Simulation summary

compound, symmetry, case, functional, result
Sn4IrLi, I4/mcm, "(101) face, terminated by a half-occupied layer of Li, with Sn beneath", r²SCAN, outer atoms move out from slab middle (Li) 0.08 Å
Ta2NiMg2O8, C2/c, "(100) face, terminated by a half-occupied layer of Ni, with O beneath", r2SCAN+U, outer atoms move out from slab middle (Ni) -0.48 Å
Ti2CaO4, Cmcm, "(100) face, Ti2CaO4-terminated, with Ti2CaO4 beneath", r2SCAN+U, outer atoms move out from slab middle (Ti) -0.21 Å; outer atoms move out from slab middle (Ca) 0.02 Å
marcasite LiO2, Pnnm, "(001) face, LiO2-terminated, with LiO2 beneath", r²SCAN, outer atoms move out from slab middle (O) -0.03 Å; outer atoms move out from slab middle (Li) -0.25 Å
UH12C8O6, P-1, "(001) face, terminated by a half-occupied layer of U, with O beneath", r2SCAN+rVV10, outer atoms move out from slab middle (U) -0.29 Å
CoNdSi3, I4mm, "(100) face, CoNdSi3-terminated, with CoNdSi3 beneath", r²SCAN, outer atoms move out from slab middle (Nd) -0.08 Å; outer atoms move out from slab middle (Co) -0.13 Å
PbTiO3, P2/c, "(010) surface, ending in Pb over 2 O and Ti", r²SCAN, outer atoms move out from slab middle (Pb) -1.36 Å
Mg3Sn, P63/mmc, "(10-11) surface, ending in 2 Mg over MgSn", r²SCAN, outer atoms move out from slab middle (Mg) -0.07 Å